compound & symmetry & system & theory & computed band gap [eV] \\
\hline
Hg4Zn2Se5Te & P3m1 & - & HSE06 & 0.0 \\
NiPbH6 (nickel lead hydride) & R-3m & - & TPSSh & 3.1 \\
intermetallic LiTiPtGa & F-43m & on the lattice of LiZrPtGa & HSE12s & 1.3 \\
KTlO (potassium thallium oxide) & C2/m & +0.8% uniaxial strain along [100] & GW (G0W0 from HSE06) & 2.4 \\
Y3MnAl3SiGe & P-6 & spins ferromagnetic & HISS & 0.0 \\
intermetallic NiAuAl4 & P3m1 & - & SCAN & 0.0 \\
Ag2AlGaSe4 (silver aluminum gallium selenide) & I-4 & - & HSE06 & 1.9 \\
CaSc2O4 & Pnma & - & ωB97X & 10.5 \\
Na3Ba3As2Bi & P-62m & at 3 GPa & GW (G0W0 from HSE06) & 1.7 \\
intermetallic EuCa6 & R-3 & - & r²SCAN & 0.0 \\
Sc2SnSb (scandium tin antimonide) & Cmcm & - & OFR2 & 0.0 \\
Ca3MgS4 (calcium magnesium sulfide) & Cmmm & - & HSE06 & 3.6 \\
Se2S & P1 & -3.6% biaxial strain in the (001) plane, other dimensions held & r2SCAN+D3(BJ) & 1.3 \\
ZrOTe & P6_3mc & - & TM & 0.0 \\
C10H12Cl2AgN4O2 & P-1 & at 3 GPa & HSE06+D3(BJ) & 0.0 \\
CdMg3O4 (cadmium magnesium oxide) & Pmm2 & - & HSE06 & 3.3 \\